The N-H pair (N(O)–H(i)) in HfO2 in Pca2_1 (charge -1, spin 1/2, on the O site with 3 Hf at a mean 2.10 Å, about C1 symmetry, nucleus: Hf with 7 O at 2.06 to 2.22 Å, 3.54 Å from the atom with the most spin) was studied in DD-PBE0 on HSE06 geometries (remark: hardly checked against measurements for such a metal; this charge is never the stable one; the electron may be partly the host's own; the orbital term is left out, and may be large; the isotropic part lacks core polarization), where its isotropic ¹⁷⁷Hf hyperfine coupling a equals 30.9 MHz and its axial ¹⁷⁷Hf hyperfine coupling b (A∥ = a + 2b) equals -0.98 MHz. Within HSE, the Si-vacancy pair (Si(Hf)–V(O)) in zircon-type HfO4Si (charge +1, spin 1/2, about Cs symmetry, nucleus: Hf with 8 O at 2.10 to 2.28 Å, 3.65 Å from the atom with the most spin) (remark: this charge is never the stable one; the isotropic part lacks core polarization) is found to have an isotropic ¹⁷⁷Hf hyperfine coupling a of 30.0 MHz and an axial ¹⁷⁷Hf hyperfine coupling b (A∥ = a + 2b) of 2.25 MHz. The Al-H pair (Al(Hf)–H(i)) in HfO4Zr in Pc (polar orthorhombic phase, Hf and Zr in alternate (001) planes, charge +1, spin 1/2, about C1 symmetry, nucleus: Hf with 7 O at 2.08 to 2.22 Å, 2.13 Å from the atom with the most spin) was studied in HSE (remark: a lower, rearranged state exists; the isotropic part lacks core polarization), where its isotropic ¹⁷⁷Hf hyperfine coupling a equals -23.2 MHz and its axial ¹⁷⁷Hf hyperfine coupling b (A∥ = a + 2b) equals -0.77 MHz.